When TaVSi (P-62m) is calculated with PBEsol, the ΔH_f is -0.6 eV/atom.
When bismuth-site hafnium in Ca2BiSbO6 (R3, rhombohedral) (on 1 of 4 sublattice sites) is calculated with vdW-DF, the calculated largest gap near E_F is 2.202 eV and the calculated gap between the highest occupied and lowest unoccupied levels is 0.000 eV.
When the (100) surface of Ca2MoO5 (C2) (4.3 Å film) is calculated with PBEsol, the electron affinity χ is 2.2 eV.
We ran mBEEF on Mo substituting for Mn in Mn3Co (P63/mmc) (1 in 18) and found that its electronic density of states near the Fermi level (within about 0.4 eV) is 1.133 states/eV per atom.
We ran r2SCAN-L on As substituting for N (site 3 of 4) in Ga2Al3N4P (R3m) (1 in 12) and found that its electronic density of states near the Fermi level (within about 0.4 eV) is 0.053 states/eV per atom.
When Ru2IrCuAl2 (P4/mmm, tetragonal) is calculated with PBEsol, the ΔH_f is -0.3 eV/atom.
When Fe8In (C2/m, monoclinic) is calculated with PBEsol, the net magnetic moment μ is 2.0 Bohr magnetons per atom.
We ran HSE06 on a (0 0 1)-oriented surface of SrPtIn (P213, cubic) (film 7.0 angstroms in thickness) (remark: doubtful: it includes the strain energy of another functional's geometry) and found that its specific surface energy is 0.7 J/m².
We ran HSE06 on a (0 1 0)-oriented surface of ordered K0.6Na0.4I (Immm, orthorhombic) (film 13.7 angstroms in thickness) and found that its electron affinity χ is 1.6 eV.
We ran SCAN+rVV10 on the (110) surface of wolframite-type FeMoO4 (P2/c) (10.7 Å film) (remark: doubtful: it includes the strain energy of another functional's geometry) and found that its specific surface energy is 1.8 J/m².
When Mn21Au2C6 (R3m) (far pair) is calculated with PBEsol (remark: doubtful), the electronic density of states near the Fermi level (within about 0.4 eV) is 0.992 states/eV per atom, the spin polarisation of the electronic states near the Fermi level is 3.00 %, the total magnetization of the cell is 8.813 μ_B, the maximum site-projected spin moment is 2.280 μ_B and the defect pairing energy (negative when pairing is favourable) is -1.421 eV.
When a (0 1 0)-oriented surface of Mn2Pt6Ni (Fmmm, orthorhombic) (film 11.3 angstroms in thickness) is calculated with r2SCAN (remark: not the ground state), the electronic density of states near the Fermi level (within about 0.2 eV) is 0.750 states/eV per atom, the spin polarisation of the electronic states near the Fermi level is 2.34 % and the maximum site-projected spin moment is 3.975 μ_B.
We ran r2SCAN on gallium-site iron (3-fold site) in Sr6Ga5N (R-3c, rhombohedral) (on 1 of 10 sublattice sites) and found that its ΔE_sub is 2.0 eV.
When scandium-site zirconium (next to 2 Cu and 10 Ga) in Sc3Cu2Ga9 (C2/m, monoclinic) (on 1 of 6 sublattice sites) is calculated with PBEsol, the ΔE_sub is 0.2 eV.
When AgBi2SbTe4 (I4/mmm, tetragonal) is calculated with HISS, the calculated energy gap is 0.0 eV.
We ran r2SCAN on a neutral vacant oxygen site in Ba2CaBiO6 (R-3, rhombohedral) (simulation box of 30 atoms) and found that its average outward relaxation of the first-neighbor shell around the defect is 0.116 angstrom and its maximum displacement of a host atom from its unrelaxed position is 0.692 angstrom.
We ran r2SCAN on Ba2Pt6BGe (R-3m) and found that its electronic density of states near the Fermi level (within about 0.4 eV) is 0.322 states/eV per atom.
When Sc3Mn2PdGe3 (Amm2, orthorhombic) is calculated with MACE-MPA-0 (machine-learned potential) (remark: not the ground state), the frequency of the lowest Γ-point optical mode (negative values denote imaginary frequencies) is 95.62 1/cm.
When gold-site cadmium in Zr2PdAu (P4/mmm, tetragonal) (on 1 of 8 sublattice sites) is calculated with r2SCAN+SOC, the electronic density of states near the Fermi level (within about 0.4 eV) is 0.961 states/eV per atom.
We ran WC on a (1 1 0)-oriented surface of SrNi2In2 (C2/m, monoclinic) (film 11.4 angstroms in thickness) and found that its calculated energy gap is 0.0 eV.
We ran PBEsol on a neutral vacant scandium site (site 2 of 3) in Sc5As4Se (Immm, orthorhombic) (simulation box of 30 atoms) and found that its electronic density of states near the Fermi level (within about 0.4 eV) is 0.213 states/eV per atom.
We ran PBEsol on oxygen-site fluorine in infinite-layer CaCuO2 (on 1 of 16 sublattice sites) and found that its electronic density of states near the Fermi level (within about 0.4 eV) is 0.163 states/eV per atom.
When iodine-site selenium (next to 2 I) in SbI3Cl8 (P-1, triclinic) (doped with 16.7% selenium) is calculated with LDA (remark: doubtful), the calculated largest gap near E_F is 0.427 eV.
We ran r2SCAN on platinum-site iron in a sheet of PtS2 (doped with 8.33% iron) and found that its total magnetization of the cell is 2 μ_B and its maximum site-projected spin moment is 2.126 μ_B.
When a (1 1 0)-oriented surface of La3CuO6 (P2/m, monoclinic) (film 6.3 angstroms in thickness) is calculated with LDA (remark: doubtful: it includes the strain energy of another functional's geometry), the specific surface energy is 0.9 J/m².
We ran PET-OMat-S (machine-learned potential) on Cd4MgZnS6 (P1, triclinic) and found that its atomic volume is 25 Å^3/atom.
We ran r2SCAN on a (001)-oriented film of ZrTaSi (thickness t ≈ 7 Å (ordered-cell indices)) and found that its E_vac − E_F is 3.0 eV.
We ran PBEsol on a neutral vacant tin site (4-fold site) in Ca2Rh4Sn3Sb (P-4m2, tetragonal) (30-atom simulation cell, with respect to the elemental phases) and found that its formation enthalpy is 1.8 eV.
When a neutral vacant selenium site (site 2 of 4) in a sheet of Hf2TiSe4Te2 (simulation box of 27 atoms) is calculated with r2SCAN, the electronic density of states near the Fermi level (within about 0.4 eV) is 0.500 states/eV per atom.
When CaSb (P63/mmc) is calculated with r2SCAN, the ΔH_f is -1.1 eV/atom.
When Ba5Mg4In4 (C2/m, monoclinic) is calculated with r2SCAN, the cell length a is 18.99 angstrom, the lattice parameter b is 5.092 angstrom, the c lattice constant is 13.43 angstrom, the density ρ is 4.496 g cm⁻³, the mean NN distance is 3.209 angstrom and the conventional unit cell angle β is 135.0 °.
When ordered Ta0.5Nb0.5Mo5 (C2/m, monoclinic) is calculated with PET-MAD-S 1.6 (machine-learned potential), the atomic volume is 16 Å^3/atom.